Calculated properties

SCAN+rVV10 run on GaInBAs3 (P1), neutral In-on-Ga antisite (site 1 of 2), 24-atom cell, from the pure elements (remark: doubtful: it includes the strain energy of another functional's geometry) finished: formation energy = 0.13 eV
r²SCAN+rVV10 run on Ni4CaBaGe2 (P-6m2) finished: density of states within about 0.2 eV of the Fermi level = 0.645 states/eV per atom